According to PET-OMat-S (machine-learned potential), cubic HfZrNiAl in F$\bar{4}$3m, cubic (remark: without LO-TO splitting) has a highest phonon wavenumber at q = 0 (without LO–TO splitting) of 257 cm-1.